Simulation summary

At the LDA level, C8H8OS2 (P-1) (+1.5% biaxial strain in the (001) plane) shows a conduction-band effective mass of 5.19 m₀.
At the BLYP+D3(BJ) level, AgAl4Cu3O8 (R-3m, no. 166) shows a conduction-band effective mass of 0.60 m₀.
At the GLLB-SC level, Br2I2Li2Zn (P1, no. 1) (uniaxial ε_[010] = +2%, ε⊥ = 0) shows a conduction-band effective mass of 0.51 m₀.
At the rVV10 level, Mo3WS8 (Imm2) (remark: doubtful) shows a conduction-band effective mass of 0.66 m₀.
At the PBEsol level, Ca2O6SbY (Fm-3m, no. 225) shows a conduction-band effective mass of 0.36 m₀.
At the HSE06 level, Al5As4Sb (I-4, no. 82) (+0.75% strain applied along the [001] axis) (remark: doubtful) shows a conduction-band effective mass of 0.31 m₀.
According to HISS, C9H10N2 (P21, no. 4) has a conduction-band effective mass of 1.21 m₀.
According to LDA, C4H7N3Se2 (P21/c, no. 14) (remark: doubtful: the cells may differ in a second way, such as a distortion that only some of them made, so their differences needn't come from the stated change) has a conduction-band effective mass of 0.58 m₀.
At the LDA level, yttrium pyrogermanate (C2/c, no. 15) shows a conduction-band effective mass of 0.44 m₀.
According to HSE06+D3, C7H3F2N (P21/m, no. 11) (P = 6 GPa) has a conduction-band effective mass of 3.44 m₀.
At the HSE06+D3(BJ) level, C14H10N4O4 (P-1, no. 2) (-2.4% strain applied along the [100] axis) (remark: doubtful) shows a conduction-band effective mass of 3.84 m₀.
At the LAK level, Sn2MgO3 (Pmn21) (+2% biaxial strain in the (001) plane, other dimensions held) shows a conduction-band effective mass of 0.53 m₀.
At the r2SCAN+rVV10 level, BeHgZn2S3Se (Cm) shows a conduction-band effective mass of 0.18 m₀.
At the PBEsol level, gamma-TeO2 (P212121) (+6.75% shear strain between [010] and [100]) shows a conduction-band effective mass of 0.56 m₀.
At the r²SCAN level, dolomite-type C2CdMgO6 shows a conduction-band effective mass of 0.89 m₀.
At the AK13 level, ZrSn5N8 (R-3m) shows a conduction-band effective mass of 0.16 m₀.
According to HSE06, GeSe2 (I-42d) (+2.4% biaxial strain in the (001) plane) has a conduction-band effective mass of 0.73 m₀.
At the PBEsol level, HgMg3S8Zn4 (P3m1, no. 156) shows a conduction-band effective mass of 0.19 m₀.
According to PBEsol, In5AlAs2P4 (P1) (+0.5% biaxial strain in the (010) plane) has a conduction-band effective mass of 0.05 m₀.
At the r²SCAN level, Rb2SrSn2S4 (C2/m) (-1% biaxial strain in the (001) plane) shows a conduction-band effective mass of 0.42 m₀.
According to HSE06, Br6MgSn2 (C2/m, no. 12) has a conduction-band effective mass of 0.49 m₀.
At the r²SCAN level, H6Mg2Ru (Fm-3m, no. 225) (+1% strain applied along the [111] axis) shows a conduction-band effective mass of 0.71 m₀.
According to MS-PBEl, AlGa2N2P (Imm2) has a conduction-band effective mass of 0.16 m₀.
At the SG4 level, C6H7NS3 (P21/m, no. 11) shows a conduction-band effective mass of 2.21 m₀.
According to r2SCAN+rVV10, Al4As5Ga (I-4m2, no. 119) (uniaxial ε_[110] = +2%, ε⊥ = 0) (remark: doubtful) has a conduction-band effective mass of 0.33 m₀.
According to PBEsol, orthorhombic strontium stannate (Pnma, no. 62) has a conduction-band effective mass of 0.40 m₀.
According to PBEsol, Al4SnSiSe2 (I-4) (remark: doubtful) has a conduction-band effective mass of 0.34 m₀.
According to LDA, C2H6N4Se2 (P21/c, no. 14) (biaxial ε∥ = +1%, (001) plane) has a conduction-band effective mass of 3.24 m₀.
At the HSE06+D3 level, SeS (P1) (at 3 GPa) shows a conduction-band effective mass of 0.71 m₀.
At the r²SCAN level, monoclinic zirconia (+4.5% shear deformation between [100] and [010]) (remark: doubtful: the k-points may have missed a band edge, or a crossing of bands) shows a conduction-band effective mass of 1.62 m₀.
According to PBEsol, CaCu4O4Sr (I-4m2, no. 119) has a conduction-band effective mass of 0.26 m₀.
According to r2SCAN+rVV10+SOC, C6F4I2 (P21/c, no. 14) (biaxial ε∥ = -2%, (001) plane) has a conduction-band effective mass of 0.75 m₀.